DFT results

| compound | symmetry | system | method | remark | result |
|---|---|---|---|---|---|
| TaNbCo4 | P-3m1, #164 | ordered P-3m1 structure with 38% unlike-atom pairs | DFT (PBEsol) | - | mean atomic volume 12.2 Å³ per atom |
| Hf4IrZn3 | Pmmm, #47 | - | DFT (PBEsol) | - | wavenumber of the lowest-lying optical phonon at the Brillouin zone centre (negative if imaginary) 44.60 cm^-1 |
| MnSe (manganese monoselenide) | P-3m1, #164 | - | DFT-LDA | - | highest spin moment of any atom 4.215 μ_B |
| Pb5S2SeTe2 | I4mm, #107 | - | DFT (PBEsol) | - | theoretical minimum direct band gap 0.412 eV |
| AgBC4PN3 | R3m, #160 | -2.4% uniaxial deformation along [11-20] | HSE06 hybrid DFT | - | lattice parameter c 10.91 Å; mass density 1.917 g/cm³; average nearest-neighbor distance ⟨d_NN⟩ 1.379 Å; shortest N–neighbor distance in the first coordination shell 1.151 Å; distance from nitrogen to the furthest atom in its first coordination sphere 1.151 Å; mean lateral strain ε_lat 0.950 % |
| Mg2ZnCdO4 | P1, #1 | Cm ordering | DFT (PBEsol) | - | mean atomic volume 10.4 Å³ per atom |
| CrB-type vanadium monoboride | - | -3% uniaxial deformation along [010] | mBEEF | - | density of states N(E) averaged over approximately E_F ± 0.2 eV 0.272 states/eV per atom; avg. Fermi velocity v_F 3.864 10⁵ m/s; total energy per atom referenced to zero strain 17.81 meV per atom; uniaxial stress (tension positive) -22.07 GPa |
| UPt | Cmcm, #63 | - | DFT (PBEsol) | - | density of states N(E) averaged over approximately E_F ± 0.2 eV 2.192 states/eV per atom; avg. Fermi velocity v_F 1.323 10⁵ m/s; spin polarisation of the electronic states near the Fermi level 42.40 % |
| Mg2SnZnO4 | P2/m | at 16 GPa | r2SCAN meta-GGA | - | mean atomic volume 10.3 Å³ per atom |
| Pb4Zn4S7Se | P3m1, #156 | - | r²SCAN+rVV10 | - | formation energy -0.67 eV per atom |
| NbWPtCu | Pmm2 | - | WC | doubtful: it includes the strain energy of another functional's geometry | formation energy -0.11 eV per atom |
| Ca2MnS3 | P-3m1, #164 | - | r2SCAN meta-GGA | not the ground state | magnetic moment 0.83 μB/atom |
| Rh2Pd3 | R-3m | - | PET-OMat-S (machine-learned potential) | - | formation energy 0.02 eV per atom |
| Eu2STe | P4/mmm | +2% uniaxial strain along [100] | r2SCAN meta-GGA | - | avg. Fermi velocity v_F 0.422 10⁵ m/s; spin polarisation of the electronic states near the Fermi level 99.24 %; highest spin moment of any atom 6.554 μ_B; total energy per atom referenced to zero strain 2.289 meV per atom; uniaxial stress (tension positive) 1.254 GPa |
| TiMoMn4 | F-43m, #216 | biaxially strained by -1.6% in the (001) plane | r2SCAN meta-GGA | - | mass density 8.280 g/cm³; average nearest-neighbor distance ⟨d_NN⟩ 2.428 Å; shortest Mo–neighbor distance in the first coordination shell 2.730 Å; distance from molybdenum to the furthest atom in its first coordination sphere 2.873 Å; perpendicular strain ε_⊥ along the (001) normal 2.401 % |
| elpasolite Cs2NaYbCl6 | - | biaxially strained by -2.4% in the (001) plane | r2SCAN meta-GGA | - | mean atomic volume 29.1 Å³ per atom |